Computed values

With r2SCAN+rVV10, we obtain for monoclinic Na2CuSb2 in C2/m a wavelength at the reflectance minimum of 550 nm and a dip reflectance of 34 %. With r2SCAN, we obtain for tetragonal Hf4AgAu in P4/mmm a wavelength at the reflectance minimum of 580 nm and a dip reflectance of 48 %. With r2SCAN, we obtain for tetragonal YSc2PdO in P4/mmm a wavelength at the reflectance minimum of 420 nm and a dip reflectance of 36 %. Calculations on hexagonal Ni2TiGa in P6_3/mmc with r2SCAN yield a wavelength at the reflectance minimum of 450 nm and a dip reflectance of 46 %.